First-principles data

r²SCAN predicts that orthorhombic Li₅ThP₃ in Cmcm, No. 63 has a principal EFG component V_zz at the Th site of -38.9 ×10²¹ V/m², a Th-site field-gradient asymmetry parameter of 0.63, a magnitude of C_Q(Th) of 2923 MHz and a max. NQR freq. (Th) of 822 MHz. r²SCAN predicts that tetragonal HfMnNiAl₅ in I4mm, No. 107 has a principal EFG component V_zz at the Hf site of -1.67 ×10²¹ V/m², a Hf-site field-gradient asymmetry parameter of 0.00, a magnitude of C_Q(Hf) of 136 MHz, a max. NQR freq. (Hf) of 29.2 MHz, a principal EFG component V_zz at the Mn site of -1.44 ×10²¹ V/m² and a Mn-site field-gradient asymmetry parameter of 0.00. r²SCAN predicts that CaAg2Ge in Cm has an orbital-resolved DOS at E_F for Ca 3d (eV⁻¹ per Ca atom) of 0.35, an orbital-resolved DOS at E_F for Ag 4d (eV⁻¹ per Ag atom) of 0.041, an orbital-resolved DOS at E_F for Ge 4s (eV⁻¹ per Ge atom) of 0.034 and an orbital-resolved DOS at E_F for Ge 4p (eV⁻¹ per Ge atom) of 0.43. r²SCAN predicts that CsLuNb6Cl18 in P-31c has a ⟨q_Bader⟩(Cs) of 0.92 e, a ⟨q_Bader⟩(Lu) of 2.16 e, a ⟨q_Bader⟩(Nb) of 1.39 e and a ⟨q_Bader⟩(Cl) of -0.64 e. r²SCAN+rVV10 gives TlNiNpSe3 in P21/m an atomic volume of 27.2 Å³/atom. r²SCAN predicts that monoclinic Sc₆Ge₂AsTe₃ in C2/m, No. 12 has a per-atom electron population of the occupied Te(5p) states of 4.7 and a Te 5p-band center vs. E_F (occupied states) of -3.84 eV. r²SCAN+U gives tetragonal LiGdCu₂F₈ in I422, No. 97 a principal EFG component V_zz at the F site of 7.47 ×10²¹ V/m² and a F-site field-gradient asymmetry parameter of 0.41. r²SCAN predicts that orthorhombic CaCu₂ZnSi in Imm2, No. 44 has an atomic volume of 16.8 Å³/atom. r²SCAN+SOC predicts that monoclinic C₁₄H₉Cl₂NO in P2₁, No. 4 has a SOC-induced valence-band spin splitting of 0.00 meV and a conduction-electron spin splitting of 0.00 meV. r²SCAN gives cubic LaIrGe in P2₁3, No. 198 a σ_abs/V for a small spherical nanoparticle in water at λ = 400–700 nm of 15 μm²/μm³ and a σ_abs/V for a small spherical nanoparticle in water at λ = 700–1350 nm of 4.2 μm²/μm³. r²SCAN+U gives hexagonal Ca₂V₃O₈ in P6₃, No. 173 a second-order elastic constant C11 of 186 GPa, a second-order elastic constant C12 of 122 GPa, a second-order elastic constant C13 of 83.1 GPa, a second-order elastic constant C33 of 175 GPa and a second-order elastic constant C44 of 17.2 GPa. r²SCAN+rVV10 predicts that La4PSe3 in I4/mmm has a ⟨q_Bader⟩(La) of 1.59 e, a ⟨q_Bader⟩(P) of -1.89 e and a ⟨q_Bader⟩(Se) of -1.48 e.